Computed values

1. 4H-silicon carbide, pair made of a H interstitial defect and a Ge-on-Si substitution (H_i–Ge_Si), quasi-cubic (k) Si site, total magnetic moment 0 μB for q = +1 and 1 μB for q = 0, metastable configuration for q = +1: HSE06 (remark: one charge is never the lowest (negative U)) (0/+) defect level above the top of the valence band 2.36 eV, (0/+) defect level below the bottom of the conduction band 0.79 eV